Q: What does PBEsol on HSE06 geometries give for C on Si's site next to interstitial C in diamond cubic Si in Fd-3m (charge 0, spin 1, about D2d symmetry, nucleus: Si with 4 Si at 2.34 to 2.36 Å, 3.95 Å from the atom with the most spin, mean of 4 alike) (remark: the isotropic part lacks core polarization)?
A: The A$_{iso}$(²⁹Si) is 0.12 MHz and the axial component b of the ²⁹Si hyperfine tensor (A∥ = a + 2b) is -0.14 MHz.

Q: What does DD-PBE0 on HSE06 geometries give for the H interstitial paired with the C self-interstitial in 4H-SiC in #186 (4H polytype, charge 0, spin 1/2, about Cs symmetry, nucleus: Si with 4 C at 1.77 to 1.89 Å, 1.77 Å from the atom with the most spin) (remark: the isotropic part lacks core polarization)?
A: The A$_{iso}$(²⁹Si) is 28.3 MHz and the axial component b of the ²⁹Si hyperfine tensor (A∥ = a + 2b) is 0.68 MHz.